DFT results

triclinic VTiF6 [P-1] was studied in r²SCAN+U, where its cell volume per atom equals 14 A^3/atom.

Within r2SCAN meta-GGA, orthorhombic OsGdB2 [Pnma] is found to have a cell volume per atom of 13 A^3/atom.